Formula & Symmetry & Case & Functional & Result & lab value \\
\hline
Sr2Al2TiGeO12B2 & P-3, trigonal & - & r²SCAN & magnetic moment 0.0 Bohr magnetons per atom & - \\
CdS & R3m, rhombohedral & - & r²SCAN & calculated density 4.73 g/cm3; signed distance to the hull of all other phases (positive above) -416 meV atom⁻¹; cohesive energy per atom 2.81 eV per atom & CdS (P63mc): density 4.82 g/cm³ (300 K), cohesive energy 131.6 kcal/mol, or 2.853 eV per atom \\
LiNbO3-type TiZnO3 & - & - & TASK & calculated offset of the lowest direct gap above the band gap from the TASK meta-GGA 0.06 eV & - \\
Al3LiB8 & P6/mmm, hexagonal & - & r²SCAN & calculated density 2.89 g/cm3; signed distance to the hull of all other phases (positive above) 10 meV atom⁻¹; cohesive energy per atom 5.31 eV per atom; electronic density of states at the Fermi level N(EF) 0.12 per eV per atom & - \\
ThCu2P2 & P-3m1 & - & LAK & calculated density 7.45 g/cm3; signed distance to the hull of all other phases (positive above) -80 meV atom⁻¹ & - \\
In2AgNaSe4 & P2/c, monoclinic & - & r²SCAN+rVV10 & max. principal κL (300 K, BTE, r2SCAN) 0.99 W m⁻¹ K⁻¹ & - \\
VKTeO6 & Cc, monoclinic & - & r²SCAN+U & elastic shear modulus 75 GPa; Young's modulus 182 GPa & - \\
MgGeN2 & Pca21, orthorhombic & - & Boltzmann equation in the hybrid HSE06 & relative coherence contribution to the lattice thermal conductivity at 300 K (BTE, HSE06) 0.94 %; κL,max/κL,min at 300 K (HSE06, BTE) 1.12; smallest eigenvalue of the HSE06 κl tensor at 300 K 44.9 W m⁻¹ K⁻¹; mean relative phonon linewidth at 300 K (BTE, HSE06) 0.40 %; mean phonon thermal conductivity at 300 K from Boltzmann transport with the HSE06 hybrid functional 48.39 W m⁻¹ K⁻¹ & - \\
MgTi(BO3)2 & R-3 & (10-14) surface & r²SCAN+U & surface energy γ 1.0 J/m2 & - \\
In3Ac & P63/mmc, hexagonal & (20-21) surface & r²SCAN+rVV10 & vacuum work function 3.8 eV & - \\
BeGeAs2 & I-42d & - & HSE & calculated smallest direct gap 1.69 eV; calculated density 4.88 g/cm3 & - \\
ZrHf3C4 & Cmmm, orthorhombic & - & the bands' velocities (r²SCAN, with PBEsol's spin-orbit correction) & plasma energy ħω_p calculated with r2SCAN, including any SOC shift 3.29 eV & - \\
Ga4Se3S & P63/mmc, hexagonal & wavelength: 405, thickness: 500, diameter: 20, bias: 1.2, gap: HSE06, bands: semilocal & a photodiode's simulation (drift-diffusion, with HSE06's gap and AMSET on r²SCAN's bands) & bandwidth (BW) as a photodiode 38.56 GHz; quantum efficiency at a wavelength of 405 nm 67 %; product of 3 dB bandwidth and QE 25.79 GHz; saturation photocurrent density 6409.2 A/cm² & - \\
GaY2Si2 & Immm, orthorhombic & - & r²SCAN & cell volume per atom 20 Å^3/atom & - \\
AlB2-type YB2 & P6/mmm & (21-31) surface & r²SCAN & vacuum work function 2.9 eV & - \\
VMgSiO4 & Imma, orthorhombic & - & r²SCAN+U & calculated smallest direct gap 2.17 eV & - \\